Computed values

antiparallel bilayer of HfSe2 with its upper layer shifted 1/6 of the cell's long diagonal from AbC CbA stacking, under a vertical pressure of 4 GPa, sites lettered from the bottom, anions in capitals, AbC AcB is at 1/3 by r2SCAN+rVV10 (remark: not checked against measurements) → ΔE (ΔH) relative to AbC AcB stacking 121.95 meV per unit cell, perpendicular distance between facing atomic planes of neighbouring layers 3.074 Å, change in electrostatic potential from the bottom vacuum to the top vacuum 25.2 mV